DFT results

formula & space group & functional & formation enthalpy [eV/atom] & experiment \\
\hline
antifluorite Na$_2$O & - & MACE-MPA-0 (a learned potential that was trained on PBE), at its own relaxed structure and not DFT's & -1.2 & formation enthalpy = -414.22 kJ/mol, or -1.431 eV/atom (298.15 K) \\
TlTiO(PO4) & Pna21 & PBE0 & -2.5 & - \\